Task: estimate the DFT (PBEsol) result for RbLi₂CuS₂ (I4/mmm, #139).
Answer: elastic constant C44 -2.61 GPa

Task: estimate the hybrid DFT (HSE06) result for ScAgPtZn (F4̄3m, #216).
Answer: elastic constant C44 54.12 GPa and Voigt-Reuss-Hill Poisson ratio ν_VRH 0.380

Task: estimate the PET-OMat-S (machine-learned potential) result for ordered Rb₀.₅K₁.₅NaAs (P3m1, #156).
Answer: elastic constant C44 8.75 GPa, Voigt-Reuss-Hill Poisson ratio ν_VRH 0.241, polycrystalline P-wave velocity 3.256 km s⁻¹, isotropic aggregate VS 1.901 km s⁻¹ and Debye temperature from elastic wave velocities 192.5 K

Task: estimate the DFT (PBEsol) result for Au₂CdSiTe₄ (I4̄2m, #121).
Answer: elastic constant C44 23.56 GPa, Voigt-Reuss-Hill Poisson ratio ν_VRH 0.364, polycrystalline P-wave velocity 3.258 km s⁻¹, isotropic aggregate VS 1.504 km s⁻¹ and Debye temperature from elastic wave velocities 162.1 K